Calculated properties

At the r2SCAN meta-GGA level, Al₂₀W₂Th (space group Fd-3m, #227) shows a net moment of 0.00 μB/atom.